DFT results

monoanion [VO₂(OH)₂]⁻ in water solution, tetrahedral shape, 2S + 1 = 1 | ωB97M-V/SMD//B3LYP-D4 with no outer waters | intrinsic atomic orbital charge on V 1.43 e | mean intrinsic atomic orbital charge per hydroxide ligand -0.47 e | mean intrinsic atomic orbital charge per oxo ligand -0.75 e | intrinsic atomic orbital charge on the most positive H 0.404 e
[VO₂Cl(H₂O)₃] in water, six-coordinate, distorted octahedral, singlet spin state | ωB97M-V/SMD//B3LYP-D4 with no outer waters | intrinsic atomic orbital charge on V 1.31 e | intrinsic atomic orbital charge on the Cl ligand -0.55 e | mean intrinsic atomic orbital charge per water ligand 0.13 e | mean intrinsic atomic orbital charge per oxo ligand -0.58 e | intrinsic atomic orbital charge on the most positive H 0.443 e
[VO₂F₂(OH)]2- in aqueous media, trig. bipyramidal, 2S + 1 = 1 | ωB97M-V/SMD//B3LYP-D4 with no outer waters | intrinsic atomic orbital charge on V 1.49 e | mean intrinsic atomic orbital charge per F ligand -0.68 e | mean intrinsic atomic orbital charge per oxo ligand -0.76 e | intrinsic atomic orbital charge on the hydroxide ligand -0.60 e | intrinsic atomic orbital charge on the most positive H 0.373 e
[VO(C₃H₂O₄)(OH)(H₂O)₂] in water, distorted octahedral, singlet, ligand bound by 2 carboxyl O; ligand, in any protonation state: malonate | ωB97M-V/SMD//B3LYP-D4 with no outer waters | intrinsic atomic orbital charge on V 1.50 e | intrinsic atomic orbital charge on the malonate ligand -1.14 e | intrinsic atomic orbital charge on the oxo ligand -0.38 e | intrinsic atomic orbital charge on the hydroxide ligand -0.27 e | mean intrinsic atomic orbital charge per water ligand 0.15 e | intrinsic atomic orbital charge on the most positive H 0.446 e
aqueous [VOF(OH)(H2O)3]⁺, distorted octahedral, singlet | ωB97M-V/SMD//B3LYP-D4 with no outer waters | intrinsic atomic orbital charge on V 1.54 e | intrinsic atomic orbital charge on the F ligand -0.49 e | mean intrinsic atomic orbital charge per water ligand 0.18 e | intrinsic atomic orbital charge on the hydroxide ligand -0.23 e | intrinsic atomic orbital charge on the oxo ligand -0.35 e | intrinsic atomic orbital charge on the most positive H 0.453 e
[VF₂(H₂O)₄]⁺ in aqueous solution, triplet state, octahedral geometry | ωB97M-V/SMD//B3LYP-D4 with no outer waters | intrinsic atomic orbital charge on V 1.54 e | mean intrinsic atomic orbital charge per F ligand -0.61 e | mean intrinsic atomic orbital charge per water ligand 0.17 e | intrinsic atomic orbital charge on the most positive H 0.446 e | spin population on V 1.94
[VO₂F₃]2- in aqueous media, trig. bipyramidal, 2S + 1 = 1 | ωB97M-V/SMD//B3LYP-D4 with no outer waters | intrinsic atomic orbital charge on V 1.51 e | mean intrinsic atomic orbital charge per F ligand -0.68 e | mean intrinsic atomic orbital charge per oxo ligand -0.74 e
[VO(C₆H₅O₂)(OH)(H₂O)₂]⁺ in aqueous solution, distorted octahedral, singlet, ligand bound by 1 phenolic O and 1 phenolic OH, protonated at coordinated phenolic O; ligand, in any protonation state: catecholate | ωB97M-V/SMD//B3LYP-D4 with no outer waters | intrinsic atomic orbital charge on V 1.47 e | intrinsic atomic orbital charge on the catecholate ligand -0.22 e | intrinsic atomic orbital charge on the hydroxide ligand -0.29 e | mean intrinsic atomic orbital charge per water ligand 0.21 e | intrinsic atomic orbital charge on the oxo ligand -0.37 e | intrinsic atomic orbital charge on the most positive H 0.452 e